DFT results

formula, system, theory, remark, result
Si(001) surface with a 2×1 surface unit cell and Br termination, "neutral Pb atom on Si's site, periodic surface cell, 2.36 nm²", rev-vdW-DF2//r2SCAN+rVV10, r2SCAN+rVV10 missed its lab check, "segregation energy from layer 9 to layer 6, negative if favorable -0.02 eV"
Br-covered Si(001)-2×1, "neutral Sb atom on Si's site, 2.36 nm² cell", RPBE//r2SCAN+rVV10, r2SCAN+rVV10 missed its lab check, "segregation energy from layer 9 to layer 6, negative if favorable 0.00 eV; ΔE_seg (ninth layer to top layer, Br of that site removed as ½ Br2), negative if favourable -0.46 eV"